Relaxed structures from a DFT study of interstitial H near the interface of HfO2 on Ge(001)

They can include metastable forms and reference structures, such as a clean host or a free molecule. Learned potentials proposed many of the starting structures, and made any amorphous part.

A periodic cell (Ge88H5Hf37O86, charge +1), relaxed in r2SCAN:
216
Lattice="11.3521 0 0 0 11.3521 0 -0.0988 -0.4446 27.7928" pbc="T T T"
Ge 11.104 8.894 0.389
Ge 0.475 2.484 0.541
Ge 5.945 7.978 0.479
Ge 2.748 0.073 0.576
Ge 8.76 0.071 0.641
Ge 5.195 3.276 0.652
Ge 3.383 5.05 0.671
Ge 8.262 5.633 0.653
Ge 9.945 7.124 1.717
Ge 7.134 9.838 1.706
Ge 4.278 1.406 1.925
Ge 1.353 9.945 1.936
Ge 1.564 4.127 1.989
Ge 4.293 6.928 1.952
Ge 10.14 1.434 2.053
Ge 7.002 4.128 2.058
Ge 0.018 5.638 3.185
Ge 2.826 8.445 3.245
Ge 5.717 11.245 3.207
Ge 8.533 8.469 3.258
Ge 8.565 2.777 3.37
Ge 2.867 2.696 3.471
Ge 5.701 5.626 3.484
Ge 0.053 11.286 3.495
Ge 7.132 1.28 4.702
Ge 9.97 4.259 4.729
Ge 1.43 7.008 4.68
Ge 4.276 9.866 4.683
Ge 4.281 4.156 4.828
Ge 7.145 7.082 4.781
Ge 9.927 9.832 4.774
Ge 1.462 1.337 4.899
Ge 2.831 5.6 6.15
Ge 0.017 8.4 6.139
Ge 8.517 -0.094 6.173
Ge 5.733 2.713 6.157
Ge 0.008 2.808 6.197
Ge 8.552 5.649 6.182
Ge 5.682 8.472 6.163
Ge 2.9 11.242 6.216
Ge 4.324 1.327 7.616
Ge 9.925 1.349 7.582
Ge 1.447 4.21 7.612
Ge 7.128 4.171 7.56
Ge 4.244 7.024 7.562
Ge 9.971 7.029 7.624
Ge 1.431 9.809 7.572
Ge 7.111 9.863 7.607
Ge 0.002 -0.108 8.964
Ge 5.718 -0.092 9.041
Ge 2.882 2.767 8.999
Ge 8.535 2.784 9.011
Ge 0.023 5.602 9.032
Ge 5.664 5.579 8.956
Ge 2.817 8.4 9.012
Ge 8.549 8.465 9.028
Ge 1.428 1.316 10.342
Ge 7.092 7.001 10.349
Ge 7.135 1.354 10.429
Ge 9.989 4.165 10.441
Ge 4.249 9.823 10.387
Ge 4.268 4.201 10.458
Ge 1.385 7.027 10.486
Ge 9.971 9.877 10.496
Ge 2.82 -0.093 11.756
Ge 0.051 2.675 11.822
Ge 5.708 2.749 11.842
Ge 8.551 5.648 11.766
Ge 5.643 8.368 11.768
Ge 8.59 0.016 11.891
Ge 2.758 5.562 11.88
Ge 0.012 8.45 11.98
Ge 7.062 9.895 13.077
Ge 4.178 1.351 13.175
Ge 7.314 4.068 13.165
Ge 4.205 6.96 13.242
Ge 1.339 4.135 13.31
Ge 1.499 9.91 13.334
Ge 10.06 1.336 13.419
Ge 9.909 6.982 13.366
Ge 5.904 5.614 14.301
Ge 5.509 -0.203 14.444
Ge 8.189 8.336 14.544
Ge 10.838 5.084 14.562
Ge 3.182 8.71 14.637
Ge 2.63 2.533 14.675
Ge 9.156 3.268 14.651
O 6.758 7.203 14.703
Ge 0.272 0.063 14.882
O 4.377 9.98 15.24
O 1.481 1.327 15.511
H 6.317 0.455 15.577
O 5.835 5.174 16.018
H 11.287 5.344 15.987
O 3.5 2.835 16.145
O 2.553 8.451 16.233
O 7.977 8.78 16.254
O 10.87 10.786 16.31
O 8.767 2.974 16.375
O 2.97 5.63 16.38
O 8.43 5.9 16.67
Hf 6.536 7.093 16.856
O -0.037 7.903 17.015
O 4.919 8.047 17.193
O 4.283 0.524 17.319
O 8.027 0.479 17.44
Hf 1.783 6.896 17.439
O 5.75 3.011 17.498
Hf 7.466 4.159 17.456
O 2.04 10.645 17.539
Hf 3.938 4.391 17.566
Hf 3.976 9.794 17.556
Hf 2.383 1.313 17.674
Hf 6.162 1.082 17.938
O 0.205 5.645 17.942
Hf 0.203 9.708 18.019
O 2.142 3.329 18.115
Hf 8.128 9.809 18.126
Hf 9.769 6.72 18.19
O 6.064 10.255 18.187
Hf 9.685 1.558 18.424
O 5.778 5.604 18.366
O 0.457 1.214 18.546
O 7.574 7.67 18.524
O 9.813 8.629 18.834
O 9.819 10.909 18.778
O 2.736 5.67 18.917
O 1.818 8.329 18.899
O 7.984 2.664 18.978
O 10.405 3.468 18.975
O 8.271 5.209 18.975
Hf 0.846 4.265 19.301
O 3.92 9.879 19.575
O 2.84 1.121 19.728
O 5.719 0.95 19.841
O 4.195 3.757 19.855
Hf 6.731 6.4 19.931
O 0.515 10.216 20.059
O 7.726 10.174 20.102
O 10.163 6.168 20.17
Hf 8.977 3.942 20.468
O 5.93 8.138 20.504
Hf 0.96 0.866 20.611
O 10.031 1.358 20.563
Hf 5.727 10.22 20.562
Hf 2.387 9.107 20.746
O 1.23 2.88 20.844
Hf 4.387 2.065 20.852
Hf 3.357 5.426 20.86
Hf 9.573 10.419 20.892
O 1.173 5.456 21.054
O 7.753 5.337 21.33
O 3.302 7.356 21.323
O 5.307 5.775 21.489
O 10.399 3.832 21.898
Hf 10.956 6.795 21.875
O 9.553 8.623 21.865
O 4.14 9.539 22.042
O 1.995 10.858 21.972
O 8.02 2.965 22.128
O 5.405 0.316 22.198
O 0.898 8.339 22.157
O 10.884 -0.094 22.347
O 8.348 0.121 22.319
O 5.298 3.141 22.429
Hf 5.126 7.751 22.389
O 3.21 1.761 22.477
Hf 0.954 3.887 22.646
O 2.973 4.428 22.57
Hf 9.682 1.809 22.701
O 6.721 9.236 22.68
Hf 6.713 4.461 22.817
O 9.445 6.471 23.18
Hf 3.632 -0.122 23.284
O 6.775 6.706 23.348
O 0.357 2.051 23.425
Hf 0.585 9.917 23.439
O 0.407 5.662 23.615
Hf 8.367 8.247 23.572
Hf 6.804 -0.169 23.684
Hf 3.848 3.203 23.933
O 4.621 7.486 24.334
O 2.411 9.896 24.321
O 10.314 9.08 24.41
O 9.627 3.39 24.466
O 9.188 0.973 24.569
O 5.043 4.714 24.605
O 4.989 10.426 24.602
O 6.646 1.675 24.677
O 1.867 3.717 24.69
O 7.504 4.531 24.81
O 3.086 1.416 24.917
Hf 9.504 5.424 24.861
O 7.937 9.89 24.864
O 0.238 -0.093 25.142
Hf 1.133 1.752 25.273
Hf 6.168 6.33 25.265
O 8.205 7.003 25.38
Hf 8.2 2.448 25.546
Hf 1.428 5.719 25.474
Hf 3.689 8.876 25.531
O 2.179 7.513 25.637
Hf 9.677 10.636 25.566
O 10.97 5.699 26.215
O 5.284 7.791 26.636
O 11.213 2.584 26.743
O 2.64 4.982 26.911
H 0.292 8.073 26.854
O 8.491 0.633 26.966
H 5.589 2.457 27.029
O 8.851 4.057 27.1
H 9.824 3.896 27.167
O 3.412 9.93 27.232
O 1.59 0.895 27.56
O 6.83 6.074 27.593
O 9.857 9.808 27.562

A periodic cell (Ge88H5Hf37O86, net moment 1 μB), relaxed in r2SCAN:
216
Lattice="11.3521 0 0 0 11.3521 0 -0.0988 -0.4446 27.7928" pbc="T T T"
Ge 0.338 2.454 0.437
H 0.565 5.411 0.386
Ge 11.059 8.822 0.435
Ge 8.208 5.546 0.528
Ge 5.896 7.968 0.485
Ge 8.749 0.016 0.649
Ge 2.695 0.079 0.585
Ge 3.427 5.029 0.561
Ge 5.184 3.23 0.667
Ge 1.228 4.483 1.468
Ge 9.815 7.079 1.722
Ge 7.077 9.833 1.705
Ge 4.21 1.409 1.939
Ge 4.236 6.916 1.932
Ge 1.312 9.926 1.936
Ge 6.978 4.132 2.05
Ge 10.098 1.409 2.056
Ge 11.269 5.652 3.21
Ge 2.778 8.428 3.242
Ge 5.665 11.245 3.21
Ge 8.465 8.47 3.255
Ge 2.787 2.748 3.404
Ge 8.523 2.769 3.362
Ge 5.663 5.63 3.462
Ge 0.022 11.277 3.497
Ge 7.086 1.282 4.693
Ge 9.92 4.242 4.743
Ge 1.368 7.005 4.678
Ge 4.23 9.855 4.675
Ge 4.214 4.169 4.787
Ge 7.092 7.084 4.778
Ge 9.876 9.831 4.762
Ge 1.425 1.369 4.868
Ge 5.675 2.72 6.131
Ge 2.783 5.607 6.139
Ge 11.32 8.406 6.136
Ge 2.862 -0.098 6.194
Ge 8.474 -0.091 6.166
Ge 11.316 2.801 6.202
Ge 8.503 5.65 6.179
Ge 5.636 8.47 6.165
Ge 7.073 4.176 7.55
Ge 4.282 1.335 7.601
Ge 9.88 1.348 7.581
Ge 1.404 4.215 7.605
Ge 4.196 7.026 7.557
Ge 9.928 7.031 7.619
Ge 1.386 9.823 7.558
Ge 7.07 9.868 7.6
Ge 5.68 -0.082 9.033
Ge 11.316 -0.101 8.962
Ge 2.843 2.775 8.99
Ge 8.491 2.792 9.001
Ge -0.015 5.609 9.03
Ge 5.621 5.588 8.952
Ge 2.775 8.411 9.002
Ge 8.513 8.475 9.022
Ge 1.392 1.325 10.335
Ge 7.055 7.012 10.338
Ge 7.1 1.362 10.426
Ge 9.949 4.172 10.436
Ge 4.212 9.83 10.378
Ge 4.228 4.208 10.451
Ge 1.35 7.038 10.483
Ge 9.938 9.883 10.493
Ge 2.787 -0.084 11.747
Ge 0.019 2.685 11.819
Ge 5.671 2.76 11.834
Ge 8.514 5.664 11.757
Ge 5.614 8.381 11.761
Ge 8.565 0.027 11.889
Ge 2.727 5.573 11.878
Ge -0.016 8.464 11.981
Ge 7.037 9.905 13.073
Ge 4.144 1.359 13.165
Ge 7.27 4.088 13.151
Ge 4.178 6.974 13.236
Ge 1.31 4.144 13.31
Ge 1.47 9.931 13.337
Ge 10.034 1.348 13.422
Ge 9.879 6.995 13.358
Ge 5.872 5.633 14.309
Ge 5.49 -0.182 14.436
Ge 8.17 8.351 14.546
Ge 9.111 3.287 14.624
Ge 10.802 5.095 14.553
Ge 3.169 8.732 14.624
Ge 2.613 2.547 14.674
O 6.744 7.212 14.711
Ge 0.258 0.087 14.903
O 4.372 9.99 15.235
O 1.472 1.346 15.525
H 6.303 0.48 15.564
O 5.807 5.19 16.023
H 11.251 5.353 15.979
O 3.549 2.859 16.093
O 2.554 8.457 16.219
O 8.711 2.995 16.332
O 2.965 5.633 16.335
O 7.98 8.795 16.256
O 10.868 10.794 16.328
O 8.431 5.911 16.677
Hf 6.548 7.099 16.867
O -0.029 7.912 17.023
O 4.919 8.043 17.198
O 4.292 0.528 17.326
Hf 1.8 6.898 17.419
O 8.053 0.488 17.477
O 5.761 3.01 17.496
Hf 7.471 4.161 17.481
Hf 3.962 4.404 17.521
O 2.049 10.641 17.528
Hf 3.986 9.793 17.56
Hf 2.391 1.301 17.717
Hf 6.176 1.083 17.945
O 0.225 5.645 17.919
Hf 0.22 9.712 18.033
O 2.174 3.329 18.074
Hf 8.142 9.814 18.148
Hf 9.791 6.721 18.2
O 6.081 10.26 18.176
O 5.81 5.607 18.368
Hf 9.703 1.552 18.497
O 7.583 7.691 18.528
O 0.467 1.211 18.568
O 9.833 10.898 18.829
O 2.786 5.676 18.87
O 1.854 8.331 18.881
O 9.831 8.623 18.861
O 8.005 2.695 18.985
O 10.423 3.475 18.968
O 8.288 5.238 18.982
Hf 0.876 4.256 19.269
O 3.938 9.884 19.574
O 2.851 1.113 19.741
O 5.73 0.95 19.847
O 4.22 3.752 19.839
Hf 6.756 6.417 19.946
O 0.562 10.217 20.052
O 7.732 10.178 20.125
O 10.196 6.144 20.169
Hf 9.032 4.013 20.482
O 5.947 8.148 20.513
O 10.065 1.372 20.606
Hf 5.731 10.227 20.581
Hf 0.966 0.855 20.672
Hf 2.405 9.095 20.741
O 1.237 2.876 20.806
Hf 3.384 5.431 20.826
Hf 4.407 2.077 20.861
Hf 9.579 10.362 20.934
O 1.231 5.443 20.981
O 3.331 7.354 21.32
O 7.807 5.406 21.358
O 5.34 5.771 21.485
O 10.446 3.969 21.906
Hf 10.974 6.734 21.917
O 9.528 8.555 21.889
O 4.171 9.539 22.034
O 2.012 10.836 21.979
O 8.058 2.998 22.077
O 0.889 8.313 22.106
O 5.433 0.31 22.218
O 10.896 -0.17 22.346
O 8.369 0.123 22.354
Hf 5.152 7.751 22.406
O 3.206 1.74 22.454
O 5.337 3.1 22.455
O 3.028 4.377 22.505
Hf 0.998 3.891 22.602
Hf 9.649 1.808 22.724
O 6.745 9.215 22.719
Hf 6.733 4.473 22.808
Hf 3.651 -0.131 23.285
O 0.36 2.019 23.325
O 9.557 6.434 23.358
O 6.782 6.708 23.375
Hf 0.609 9.855 23.438
O 0.697 5.75 23.497
Hf 8.388 8.201 23.633
Hf 6.813 -0.188 23.732
Hf 3.849 3.189 23.926
O 4.595 7.475 24.334
O 2.456 9.843 24.276
O 9.601 3.404 24.42
O 10.339 9.039 24.427
O 9.339 0.959 24.605
O 1.85 3.673 24.641
O 4.992 4.72 24.58
O 5.01 10.434 24.621
O 6.793 1.627 24.743
O 7.435 4.545 24.753
O 3.094 1.381 24.892
O 7.988 9.883 24.882
O 0.32 -0.179 25.113
Hf 9.4 5.38 25.059
Hf 1.11 1.702 25.185
Hf 6.114 6.305 25.28
Hf 1.509 5.745 25.393
O 8.145 7.003 25.465
Hf 8.338 2.431 25.646
Hf 3.694 8.883 25.558
Hf 9.736 10.61 25.582
O 2.182 7.552 25.705
O 11.068 5.713 26.125
O 11.068 2.332 26.584
O 5.264 7.825 26.639
O 2.888 4.97 26.726
H 0.264 7.992 26.913
O 8.516 0.577 26.98
H 5.565 2.403 27.046
O 8.686 4.126 26.972
O 3.386 9.973 27.228
O 1.562 0.909 27.579
O 6.709 6.051 27.604
O 9.859 9.765 27.587

A periodic cell (Ge88H5Hf37O86, net moment 1 μB), relaxed in r2SCAN:
216
Lattice="11.3521 0 0 0 11.3521 0 -0.0988 -0.4446 27.7928" pbc="T T T"
Ge 11.015 8.839 0.311
Ge 0.445 2.511 0.448
Ge 5.853 8.004 0.431
Ge 3.279 5.084 0.51
Ge 8.1 5.51 0.496
Ge 2.682 0.069 0.582
Ge 8.686 0.071 0.623
Ge 5.105 3.295 0.605
Ge 9.798 7.063 1.576
Ge 7.069 9.84 1.679
Ge 4.208 1.43 1.901
Ge 1.522 4.151 1.913
Ge 4.175 6.943 1.866
Ge 1.256 9.914 1.874
Ge 10.083 1.478 1.98
Ge 6.897 4.122 2.046
Ge 11.268 5.632 3.074
Ge 2.735 8.444 3.205
Ge 8.47 8.433 3.187
Ge 5.646 11.253 3.168
Ge 8.496 2.786 3.336
Ge 11.331 -0.052 3.424
Ge 2.797 2.724 3.428
Ge 5.6 5.655 3.425
Ge 1.331 6.993 4.617
Ge 4.206 9.868 4.638
Ge 7.074 1.28 4.67
Ge 9.922 4.275 4.682
Ge 7.069 7.089 4.735
Ge 9.853 9.831 4.71
Ge 1.391 1.345 4.85
Ge 4.206 4.178 4.797
Ge 5.671 2.725 6.118
Ge 2.741 5.608 6.116
Ge 8.479 5.647 6.133
Ge 11.296 8.399 6.089
Ge 5.613 8.475 6.126
Ge 8.453 11.249 6.139
Ge 11.288 2.805 6.16
Ge 2.831 11.248 6.17
Ge 7.074 4.174 7.533
Ge 4.178 7.024 7.528
Ge 1.368 9.809 7.531
Ge 4.26 1.334 7.581
Ge 9.868 1.345 7.555
Ge 1.375 4.207 7.592
Ge 9.899 7.03 7.589
Ge 7.048 9.86 7.586
Ge 11.289 -0.121 8.934
Ge 5.594 5.569 8.925
Ge 5.659 -0.081 9.02
Ge 2.821 2.769 8.976
Ge 8.479 2.779 8.986
Ge 11.304 5.605 9.017
Ge 2.755 8.4 8.978
Ge 8.489 8.46 9.011
Ge 1.364 1.313 10.318
Ge 7.035 6.984 10.329
Ge 7.086 1.36 10.426
Ge 4.22 4.196 10.45
Ge 9.926 4.16 10.44
Ge 4.189 9.824 10.364
Ge 1.334 7.03 10.47
Ge 9.927 9.875 10.485
Ge 2.756 -0.094 11.737
Ge 5.593 8.367 11.738
Ge 0.002 2.671 11.823
Ge 8.477 5.627 11.778
Ge 8.55 0.016 11.88
Ge 5.662 2.751 11.853
Ge 2.705 5.557 11.862
Ge -0.034 8.449 11.974
Ge 7.021 9.89 13.058
Ge 4.124 1.336 13.166
Ge 7.256 4.059 13.229
Ge 4.158 6.967 13.217
Ge 1.304 4.134 13.315
Ge 1.447 9.928 13.346
Ge 10.011 1.342 13.439
Ge 9.868 6.975 13.35
Ge 5.835 5.632 14.335
Ge 5.474 -0.211 14.431
Ge 8.157 8.339 14.53
Ge 10.803 5.091 14.555
Ge 3.165 8.732 14.609
Ge 2.609 2.53 14.686
Ge 9.137 3.268 14.712
O 6.726 7.207 14.745
Ge 0.237 0.089 14.925
O 4.394 9.947 15.272
H 6.285 0.472 15.557
O 1.464 1.342 15.569
H 11.273 5.393 15.964
O 3.55 2.837 16.122
O 5.767 5.223 16.067
O 2.572 8.451 16.22
O 7.996 8.799 16.254
O 2.992 5.617 16.354
O 10.849 10.825 16.38
O 8.851 2.977 16.47
O 8.449 5.911 16.718
Hf 6.573 7.1 16.882
O -0.005 7.954 17.102
O 4.275 0.501 17.33
O 4.909 7.977 17.303
Hf 1.876 6.91 17.44
O 8.047 0.53 17.493
O 5.836 3.01 17.505
Hf 4.019 4.406 17.512
O 2.054 10.644 17.541
Hf 7.558 4.179 17.562
Hf 3.972 9.742 17.58
Hf 2.408 1.312 17.707
Hf 6.142 1.062 17.898
O 0.312 5.676 17.926
O 2.235 3.327 18.122
Hf 0.245 9.764 18.057
Hf 8.159 9.86 18.111
O 6.094 10.241 18.145
Hf 9.879 6.774 18.235
O 5.937 5.577 18.424
Hf 9.713 1.634 18.485
O 7.646 7.721 18.527
O 0.488 1.197 18.603
O 2.872 5.671 18.899
O 1.957 8.354 18.886
O 9.82 10.986 18.902
O 10.562 3.529 18.963
O 8.438 5.283 19.031
O 9.861 8.687 18.965
O 8.117 2.784 19.068
Hf 0.999 4.333 19.303
O 3.954 9.914 19.606
O 5.775 0.946 19.825
O 2.867 1.126 19.773
O 4.277 3.725 19.881
Hf 6.876 6.467 19.951
O 7.732 10.091 20.09
O 0.585 10.197 20.077
O 10.401 6.177 20.171
Hf 9.272 4.087 20.511
O 5.931 8.136 20.519
Hf 0.932 0.889 20.646
Hf 5.754 10.219 20.569
O 10.14 1.642 20.674
Hf 2.412 9.084 20.766
Hf 4.437 2.036 20.864
O 1.303 2.901 20.869
Hf 3.503 5.395 20.884
Hf 9.581 10.168 20.898
O 1.415 5.43 21.062
O 3.391 7.334 21.304
O 7.998 5.527 21.378
O 5.475 5.767 21.472
O 9.486 8.437 21.922
O 8.191 3.058 22.031
O 10.62 4.347 22.037
Hf 11.078 6.573 22.041
O 1.984 10.866 22.016
O 4.134 9.512 22.064
O 8.336 0.05 22.22
O 5.42 0.284 22.197
O 0.896 8.305 22.171
O 10.833 -0.181 22.291
O 5.419 3.152 22.44
Hf 5.161 7.765 22.408
O 3.271 1.774 22.516
Hf 9.597 1.689 22.731
Hf 1.171 3.869 22.68
O 3.22 4.507 22.723
Hf 6.848 4.5 22.653
O 6.741 9.209 22.694
Hf 3.627 -0.166 23.292
O 0.269 2.095 23.409
Hf 0.562 9.874 23.446
O 9.659 6.395 23.523
O 6.726 6.722 23.45
O 0.987 5.748 23.629
Hf 6.835 -0.248 23.691
Hf 8.409 8.108 23.685
Hf 4.084 2.962 24.052
O 4.322 7.181 24.257
O 10.28 9.068 24.433
O 2.364 9.898 24.357
O 8.736 0.825 24.496
O 9.345 3.225 24.477
O 2.088 3.51 24.631
O 5.005 10.282 24.554
O 6.246 1.698 24.663
O 7.176 4.454 24.673
O 3.168 1.225 24.93
Hf 2.621 5.792 24.9
O 7.884 9.739 24.905
O 0.086 -0.04 25.056
O 4.603 4.729 25.073
Hf 9.307 5.218 25.128
Hf 1.185 1.715 25.234
Hf 6.056 6.22 25.328
O 8.102 6.84 25.517
Hf 7.879 2.403 25.579
Hf 3.682 8.914 25.58
Hf 9.586 10.625 25.56
O 2.277 7.529 25.746
O 10.81 5.503 26.345
O 5.283 7.835 26.529
O -0.012 2.62 26.613
H 0.01 4.768 26.642
O 2.461 5.042 26.784
H 0.211 8.021 26.775
O 8.361 0.621 26.932
O 8.399 4.015 26.906
H 5.571 2.413 27.02
O 3.422 9.972 27.231
O 1.537 0.85 27.498
O 9.792 9.824 27.512
O 6.594 6.022 27.577

A periodic cell (Ge88H5Hf37O86, net moment 1 μB), relaxed in r2SCAN:
216
Lattice="11.3521 0 0 0 11.3521 0 -0.0988 -0.4446 27.7928" pbc="T T T"
Ge 11.04 8.889 0.391
Ge 8.193 5.561 0.512
Ge 5.922 8.002 0.478
Ge 2.688 0.123 0.564
Ge 8.745 0.105 0.639
Ge 0.502 2.576 0.629
Ge 5.202 3.292 0.67
Ge 3.433 5.074 0.653
Ge 9.841 7.104 1.649
Ge 7.118 9.865 1.703
Ge 4.238 1.439 1.92
Ge 1.309 9.961 1.911
Ge 1.607 4.226 2.02
Ge 4.272 6.971 1.958
Ge 10.111 1.487 2.057
Ge 6.993 4.165 2.069
Ge 11.305 5.672 3.146
Ge 2.784 8.472 3.242
Ge 8.505 8.469 3.234
Ge 5.678 11.263 3.187
Ge 8.54 2.815 3.39
Ge 0.029 -0.039 3.479
Ge 2.849 2.723 3.481
Ge 5.678 5.655 3.484
Ge 7.102 1.297 4.694
Ge 9.967 4.29 4.738
Ge 1.378 7.026 4.663
Ge 4.251 9.887 4.674
Ge 4.263 4.184 4.836
Ge 7.123 7.106 4.784
Ge 9.893 9.846 4.752
Ge 1.434 1.358 4.899
Ge 2.784 5.618 6.138
Ge -0.021 8.414 6.13
Ge 8.48 -0.088 6.162
Ge 5.708 2.726 6.157
Ge 11.324 2.812 6.201
Ge 8.52 5.659 6.179
Ge 5.646 8.481 6.157
Ge 2.869 11.251 6.208
Ge 4.293 1.337 7.613
Ge 9.894 1.35 7.582
Ge 1.415 4.217 7.613
Ge 7.104 4.18 7.564
Ge 4.209 7.03 7.556
Ge 9.935 7.041 7.625
Ge 1.4 9.817 7.566
Ge 7.08 9.868 7.605
Ge 5.618 5.571 8.949
Ge 5.685 -0.087 9.039
Ge 11.311 -0.12 8.96
Ge 2.846 2.769 8.998
Ge 8.503 2.781 9.009
Ge -0.015 5.605 9.034
Ge 2.778 8.398 9.003
Ge 8.51 8.464 9.033
Ge 1.386 1.312 10.336
Ge 7.054 6.989 10.347
Ge 7.106 1.354 10.435
Ge 9.954 4.161 10.449
Ge 4.215 9.819 10.38
Ge 4.237 4.196 10.465
Ge 1.354 7.026 10.488
Ge 9.943 9.872 10.504
Ge 2.78 -0.101 11.745
Ge 0.014 2.665 11.829
Ge 5.674 2.74 11.85
Ge 8.507 5.635 11.777
Ge 5.604 8.357 11.759
Ge 8.556 0.005 11.892
Ge 2.715 5.548 11.877
Ge -0.024 8.436 11.985
Ge 7.03 9.88 13.071
Ge 4.143 1.333 13.172
Ge 7.275 4.053 13.192
Ge 4.167 6.948 13.234
Ge 1.306 4.126 13.321
Ge 1.466 9.905 13.333
Ge 10.022 1.326 13.43
Ge 9.88 6.969 13.373
Ge 5.856 5.605 14.316
Ge 5.476 -0.224 14.437
Ge 8.158 8.324 14.542
Ge 10.801 5.069 14.566
Ge 3.154 8.701 14.624
Ge 2.605 2.517 14.672
Ge 9.126 3.252 14.678
O 6.727 7.188 14.723
Ge 0.243 0.053 14.89
O 4.372 9.942 15.253
O 1.459 1.313 15.529
H 6.29 0.444 15.566
O 5.785 5.178 16.041
H 11.257 5.344 15.985
O 3.506 2.815 16.13
O 2.545 8.436 16.231
O 7.958 8.775 16.258
O 10.857 10.763 16.324
O 8.771 2.96 16.414
O 2.951 5.606 16.357
O 8.42 5.888 16.691
Hf 6.534 7.083 16.866
O -0.039 7.891 17.035
O 4.896 7.998 17.244
O 4.269 0.488 17.299
Hf 1.795 6.881 17.432
O 8.025 0.48 17.47
O 5.767 2.989 17.494
Hf 7.48 4.149 17.501
Hf 3.958 4.386 17.534
O 2.031 10.627 17.543
Hf 3.956 9.756 17.556
Hf 2.382 1.298 17.665
Hf 6.139 1.05 17.905
O 0.222 5.638 17.959
Hf 0.202 9.698 18.026
O 2.169 3.316 18.104
Hf 8.134 9.803 18.134
Hf 9.789 6.712 18.214
O 6.065 10.23 18.186
O 5.82 5.578 18.388
O 0.461 1.204 18.548
Hf 9.684 1.562 18.462
O 7.583 7.676 18.528
O 9.819 10.903 18.802
O 2.78 5.667 18.892
O 1.843 8.319 18.894
O 9.821 8.617 18.866
O 8.02 2.702 19.023
O 10.44 3.464 18.995
O 8.308 5.231 18.996
Hf 0.885 4.25 19.295
O 3.92 9.877 19.576
O 2.852 1.114 19.717
O 5.723 0.944 19.817
O 4.218 3.751 19.837
Hf 6.764 6.413 19.941
O 0.517 10.196 20.066
O 7.735 10.156 20.112
O 10.205 6.14 20.206
Hf 9.047 3.996 20.493
O 5.938 8.14 20.507
Hf 5.734 10.217 20.549
Hf 0.968 0.848 20.606
O 10.065 1.354 20.589
Hf 2.395 9.088 20.744
Hf 4.403 2.065 20.835
O 1.245 2.857 20.843
Hf 3.392 5.426 20.841
Hf 9.58 10.387 20.916
O 1.233 5.433 21.022
O 3.327 7.349 21.332
O 7.824 5.407 21.358
O 5.349 5.774 21.491
O 10.453 3.882 21.944
Hf 10.99 6.748 21.939
O 9.547 8.578 21.909
O 4.161 9.531 22.033
O 2.006 10.841 21.96
O 8.065 2.997 22.108
O 5.444 0.298 22.185
O 0.896 8.332 22.158
O 8.363 0.122 22.31
O 10.89 -0.114 22.37
O 5.351 3.125 22.412
Hf 5.159 7.756 22.404
O 3.241 1.734 22.464
O 3.049 4.373 22.525
Hf 1.024 3.874 22.636
Hf 9.689 1.818 22.731
O 6.748 9.216 22.707
Hf 6.74 4.488 22.78
Hf 3.663 -0.149 23.251
O 0.376 2.052 23.446
O 9.56 6.436 23.363
O 6.788 6.71 23.385
Hf 0.59 9.899 23.448
O 0.66 5.714 23.54
Hf 8.388 8.21 23.628
Hf 6.836 -0.166 23.694
Hf 3.92 3.172 23.92
O 4.593 7.477 24.331
O 2.414 9.911 24.313
O 10.33 9.086 24.445
O 9.591 3.368 24.491
O 9.118 0.967 24.563
O 4.984 4.728 24.633
O 5.002 10.407 24.59
O 6.579 1.671 24.687
O 1.94 3.68 24.674
O 7.434 4.517 24.74
O 3.142 1.369 24.898
O 7.945 9.868 24.882
Hf 9.396 5.358 25.049
O 0.237 -0.063 25.158
Hf 1.235 1.715 25.249
Hf 6.104 6.327 25.292
Hf 1.532 5.724 25.421
O 8.159 6.98 25.469
Hf 3.693 8.906 25.542
Hf 8.13 2.482 25.581
Hf 9.671 10.66 25.57
O 2.179 7.547 25.672
O 11.085 5.447 26.191
H 11.144 3.748 26.647
O 5.252 7.851 26.636
O -0.003 2.773 26.738
O 2.724 4.981 26.869
H 0.241 8.063 26.859
O 8.492 0.674 26.962
H 5.579 2.474 27.041
O 8.647 4.101 26.964
O 3.356 10.026 27.185
O 1.518 0.976 27.529
O 6.692 6.059 27.572
O 9.843 9.85 27.553
